Within DFT (PBEsol), monoclinic strontium nickel tin silicide SrNiSnSi (Pm) is found to have a volumetric mass density of 5.857 g/cm³, a mean nearest-neighbour (NN) spacing of 2.612 Å, an average distance from Si to its 3 nearest neighbors of 2.493 Å and an average distance from Sn to its 3 nearest neighbors of 2.556 Å.

Within hybrid DFT (HSE06), Re incorporated on the Zn sublattice (site 3 of 3) in monoclinic zinc molybdenum oxide Zn3Mo2O9 (P21/m) (1-in-6 replacement) (remark: doubtful: two programs disagree under PBEsol) is found to have a largest local spin magnetic moment μ_spin of 0.609 Bohr magnetons.

Ta incorporated on the Hf sublattice in trigonal ordered Hf0.5Zr0.5As0.5P0.5 (P-3m1) (1-in-8 replacement) was studied in MS-PBEl (remark: doubtful: it includes the strain energy of another functional's geometry), where its substitutional energy equals 1.5 eV.

A (100) slab of tetragonal La3CoBi intermetallic (I4/mcm) (thickness t = 14.9 Å) was studied in DFT (PBEsol), where its surface energy per unit area equals 0.8 J/m^2.

O incorporated on the N sublattice (site 3 of 6) in trigonal Ta5W2CN6 (P3m1) (16.7% O substitution) was studied in r2SCAN+SOC, where its electronic DOS in a window of about ±0.4 eV centered on the Fermi energy equals 0.294 states/eV per atom.

As measured, ZnSnAs2 (I-42d) has a band gap of 0.7 eV. Within hybrid DFT (HSE06), chalcopyrite ZnSnAs2 (I-42d) is found to have a computed maximum gap around the Fermi energy of 0.670 eV and a computed E_LUMO − E_HOMO of 0.670 eV.

tetragonal Ta3Mo4Cr intermetallic (P4/mmm) was studied in r2SCAN+rVV10, where its electronic DOS in a window of about ±0.4 eV centered on the Fermi energy equals 0.559 states/eV per atom.

Within DFT (LDA), the (010) surface of YNbO4 (P2/c) (10.8 Å film) is found to have an ionization potential (IP) of 7.1 eV.